First-principles data

formula  symmetry  method  min. optical phonon freq. at Γ (imag. as negative) [cm⁻¹]
PdAgZn₂  P4/mmm, No. 123  PBEsol  89.28
Co₂Pt₃Cu  P4/mmm, No. 123  EAM (force field)  64.34